DFT results

Task: estimate the rev-vdW-DF2//r2SCAN+rVV10 result for tricarbonyl(trimethylenemethane)ruthenium adsorbed on a full inhibitor layer of octylphosphonic acid (bound by OctPO3H2 + OH* → PC8H18O3* + H2O; 4.1 per nm²), less one molecule per cell, on OH-terminated amorphous SiO₂ (4.1 OH nm⁻²) (1.45 nm² supercell) (remark: not checked against measurements; one patch of a glass that a learned potential made; the reference layer relaxed to a lower form; the slab has a lower form).
Answer: molecular adsorption energy (negative if bound) -0.52 eV